{"formula": "Ba2MnZn2As2O2", "sg": "I4/mmm", "case": "spins alternating (101) planes", "xc": "DFT-PBEsol", "net spin moment [μ_B/atom]": 0.00}
{"formula": "Sr2RuAlO6", "sg": "Fm-3m", "xc": "BEEF-vdW", "remark": "not the ground state", "net spin moment [μ_B/atom]": 0.30}
{"formula": "Sr3NiO4", "sg": "Pm-3m", "xc": "PBEsol+SOC", "remark": "not the ground state", "net spin moment [μ_B/atom]": 0.25}
{"formula": "Ir2Co5Ni3", "sg": "P3m1", "xc": "BEEF-vdW", "net spin moment [μ_B/atom]": 1.14}